First-principles data

| Crystal | Method | Remark | Ea relative to separately adsorbed reactants [eV] |
|---|---|---|---|
| reaction Mo((CH3)3CN)2(N(CH3)2)2* + O* → Mo((CH3)3CN)2(CH3NCH2)(N(CH3)2)* + OH* on Mo(321) | optB88-vdW//rev-vdW-DF2 | the same calculation in rev-vdW-DF2 missed its lab check; only an estimate, as no saddle converged | 1.20 |
| the reaction RuO(OH)* + H* → RuO* + H2O* on Ru/Si-terminated CsCl-type RuSi(110) | rev-vdW-DF2 | this method missed its lab check; the saddle is only one stage's, and another may be higher; the barrier may be too low, as DFT didn't follow the whole path; DFT didn't follow the whole path | 1.21 |